DFT results

GGA-PBEsol gives diffusion of the Al self-interstitial along the coincidence interface of NiAl(110) with Ta-terminated WC-type TaN(0001) (13:20 coincidence cell, rotation angle 16.1°, TaN strained by 1.5% and -0.6%) (remark: the same calculation in r2SCAN missed its lab check; an idealized interface; a path might leave an antisite behind) a migration activation energy E$_{a}$,m parallel to [001] of 1.69 eV and a migration activation energy E$_{a}$,m parallel to [1-10] of 1.69 eV.

optB88-vdW//rev-vdW-DF2 predicts that Al(CH$_{3}$)$_{2}$F_ads → Al(CH$_{3}$)$_{2}$_ads + F_ads on aluminum-terminated NiAl(100) (remark: the same calculation in rev-vdW-DF2 missed its lab check) has an E$_{a}$ from the adsorbed reactant of 0.46 eV and a transition-state level on the energy profile, with the gas-phase reactant as zero of -1.45 eV.

r²SCAN predicts that an ordered alloy formed by replacing 1 out of every 16 Ru atoms with Co in ruthenium [P6$_{3}$/mmc] (neutral Ru$_{15}$Co supercell, space group P-6m2, uniaxial tension along [0001], all other stress components relaxed) has a magnetic moment per 16-atom cell at 0% tensile strain of 0.70 μB, a magnetic moment per 16-atom cell at 1% tensile strain of 0.71 μB, a magnetic moment per 16-atom cell at 2.5% tensile strain of 0.73 μB, a magnetic moment per 16-atom cell at 5% tensile strain of 0.81 μB, a magnetic moment per 16-atom cell at 7.5% tensile strain of 0.94 μB and a magnetic moment per 16-atom cell at 8.8% tensile strain of 0.79 μB.

r²SCAN predicts that interstitial B at the coincidence interface of Al-terminated θ-CuAl2(001) with Ta-terminated WC-type TaN(0001) (most stable interstitial site, one solute atom per 1.08 nm², matched at 3:15 surface cells, rotated by 15°, TaN strained by 0.1% and -3.7%) (remark: not checked against measurements; an idealized interface, with no sites tried inside the TaN) has a solute segregation energy from a bulk interstitial position in CuAl$_{2}$ (negative for binding) of -0.61 eV.

harmonic transition-state theory on r²SCAN+rVV10//rev-vdW-DF2 predicts that the reaction CH3CH2I* → C2H5* + I* on Mo(110) precovered with 4.5 N(CH3)2 per nm² (1.12 nm² cell) (remark: the same calculation in rev-vdW-DF2 missed its lab check on clean surfaces' barriers; the layer rearranges into a higher form than its reference, and a lower one may exist; the barrier may be too low, as DFT didn't follow the whole path; any barrier to entering the layer is left out) has a log10(reaction probability per collision from the gas) at 300 °C, site blocking by the layer ignored of 0.0.

r²SCAN predicts that a freestanding 2.99-nm-thick (10-10)-oriented thin film of Pt$_{2}$Al$_{3}$ [P-3m1] (conduction along [0001] at 300 K, 25 layers of atoms, each face ending in aluminum) (remark: not checked against measurements) has a ballistic conductance per unit width G/W of 9.94 G₀/nm, a Sharvin conductance per unit area of 0.258 ×10¹⁵ S/m², a conductance per unit cross section relative to bulk in the ballistic limit of 0.805 and a ratio of electrical conductivity to that of the bulk for a common constant relaxation time of 0.715.

r²SCAN predicts that an In atom (bonded to 5 O; to 6 O without the defect; 3.65 Å from the defect) at interstitial H (charge -1; as H on metal; nearest metals Ga at 1.7 Å, Ga at 1.9 Å, Ga at 2.8 Å, Ga at 2.9 Å and In at 3.3 Å) in amorphous In-Ga-Zn oxide (In:Ga:Zn = 3:2:1) (remark: such values missed their lab check, which had only other elements; a learned potential made the glass; usually not the lowest form at this charge) has a ¹¹⁵In quadrupolar coupling constant C_Q of 204 MHz and an electric field gradient asymmetry parameter of 0.60.

HSE gives Pb on In's site in InAlP2 [P-4m2] (remark: this method missed its lab check) a highest stable charge q of 1 e and a lowest thermodynamically stable charge state of -1 e.